{"formula": "PdSi", "sg": "Pm-3m", "xc": "GGA-PBE", "isotropic aggregate V_P [km s⁻¹]": 4.865, "shear sound speed (polycrystalline) [km s⁻¹]": 1.780, "Debye temperature from elastic wave velocities [K]": 247.2}
{"formula": "zinc blende ScN", "xc": "PET-MAD-S 1.6 (machine-learned potential)", "isotropic aggregate V_P [km s⁻¹]": 7.640, "shear sound speed (polycrystalline) [km s⁻¹]": 3.718, "Debye temperature from elastic wave velocities [K]": 511.0, "measured": "ScN (Fm-3m): Debye temperature = 721 K"}
{"formula": "ZrRh", "sg": "Pm-3m", "xc": "MACE-MPA-0 (machine-learned potential)", "isotropic aggregate V_P [km s⁻¹]": 4.746, "shear sound speed (polycrystalline) [km s⁻¹]": 1.860, "Debye temperature from elastic wave velocities [K]": 239.3, "measured": "ZrRh (phase not stated): Debye temperature = 300 K (calorimetric)"}
{"formula": "rock-salt AgCl", "sg": "Fm-3m", "xc": "MACE-MPA-0 (machine-learned potential)", "isotropic aggregate V_P [km s⁻¹]": 3.028, "shear sound speed (polycrystalline) [km s⁻¹]": 0.945, "Debye temperature from elastic wave velocities [K]": 113.9, "measured": "longitudinal speed of sound = 3.114 km/s (rock salt, 295 K, Hill average of single-crystal elastic constants, ultrasonic pulse), transverse speed of sound = 1.206 km/s (rock salt, 300 K, Hill average of single-crystal constants, ultrasonic pulse), Debye temperature = 180 K (calorimetric, Debye fit near T = 0.3 theta)"}
{"formula": "MnCu3", "sg": "Pm-3m", "xc": "MACE-MPA-0 (machine-learned potential)", "remark": "not the ground state", "isotropic aggregate V_P [km s⁻¹]": 4.802, "shear sound speed (polycrystalline) [km s⁻¹]": 2.368, "Debye temperature from elastic wave velocities [K]": 339.2}
{"formula": "Mo4InS8", "sg": "F-43m", "xc": "MACE-MPA-0 (machine-learned potential)", "isotropic aggregate V_P [km s⁻¹]": 5.500, "shear sound speed (polycrystalline) [km s⁻¹]": 2.941, "Debye temperature from elastic wave velocities [K]": 366.7}
{"formula": "Sc3BSn", "sg": "Pm-3m", "xc": "GGA-PBEsol", "isotropic aggregate V_P [km s⁻¹]": 6.447, "shear sound speed (polycrystalline) [km s⁻¹]": 4.041, "Debye temperature from elastic wave velocities [K]": 492.5}
{"formula": "parascandolaite (KMgF3)", "xc": "PET-OMat-S (machine-learned potential)", "isotropic aggregate V_P [km s⁻¹]": 6.426, "shear sound speed (polycrystalline) [km s⁻¹]": 3.775, "Debye temperature from elastic wave velocities [K]": 525.6, "measured": "longitudinal speed of sound = 6.62 km/s (perovskite structure, polycrystal), transverse speed of sound = 3.938 km/s (perovskite, single crystal, 298 K, Hill average of single-crystal constants, ultrasonic pulse), Debye temperature = 556.5 K (perovskite, single crystal, 293 K, from elastic constants, from Hill average velocities, ultrasonic pulse)"}